Simulation summary

## lithium arsenide (I4/mmm, no. 139), on the lattice of Li3Sb
revPBE+D3(BJ) results
remark: without LO-TO splitting
highest zone-center phonon frequency: 374 cm⁻¹

## half-Heusler TiPtGe (F-43m, no. 216)
DFT (PBE) results
remark: without LO-TO splitting
highest zone-center phonon frequency: 236 cm⁻¹